amorphous InGaZnO4 (cooled at 3 K/ps), O atom (of a hydroxyl; neighbours Ga at 1.94 Å (which has 6 O), Ga at 2.07 Å (5 O), Zn at 2.50 Å (5 O); H at 0.972 Å; 0.97 Å from the defect) at interstitial H (charge -1; as a hydroxyl; nearest metals Ga at 2.4 Å, Ga at 2.5 Å, Zn at 2.5 Å, Ga at 2.6 Å and In at 2.7 Å) / r2SCAN (remark: such values missed their lab check; a learned potential made the glass; metals trap two of the electrons, and in HSE06 such forms are almost never as stable as charge +1; includes a lasting rearrangement of the glass) / C_Q(¹⁷O) -6.27 MHz / EFG asymmetry parameter η 0.59
isolated neutral Li–Tl diatomic system, lowest electronic state found, unrestricted calculation / scalar-relativistic CCSD(T) (remark: unlike r2SCAN's) / number of unpaired electrons (nα − nβ) at r = 2.4 Å 0.00
diamond cubic silicon, cobalt–aluminum complex (Co_i–Al_Si), charge 0, spin 1, about C3v symmetry, nucleus: Si with 4 Si at 2.35 to 2.36 Å, 4.53 Å from the atom with the most spin, mean of 3 alike / HSE06 (remark: the isotropic part lacks core polarization) / ²⁹Si A-tensor principal component of least magnitude -3.13 MHz / ²⁹Si A-tensor principal component of second-largest magnitude -3.26 MHz / ²⁹Si HF tensor principal value Aii (largest in magnitude) -4.47 MHz
CN on NiAl(110) with mixed Al/Ni termination, A = 0.94 nm² / optB88-vdW//rev-vdW-DF2 (remark: not checked against measurements) / coverage-dependent average formation energy per adsorbate, θ = 1.1 nm⁻², relative to CH4, NH3 and H2 in the gas phase 2.18 eV / coverage-dependent average formation energy per adsorbate, θ = 3.2 nm⁻², relative to CH4, NH3 and H2 in the gas phase 2.27 eV / coverage-dependent average formation energy per adsorbate, θ = 4.3 nm⁻², relative to CH4, NH3 and H2 in the gas phase 2.26 eV / coverage-dependent average formation energy per adsorbate, θ = 6.4 nm⁻², relative to CH4, NH3 and H2 in the gas phase 2.27 eV / coverage-dependent average formation energy per adsorbate, θ = 8.5 nm⁻², relative to CH4, NH3 and H2 in the gas phase 2.45 eV / coverage-dependent average formation energy per adsorbate, θ = 9.6 nm⁻², relative to CH4, NH3 and H2 in the gas phase 2.56 eV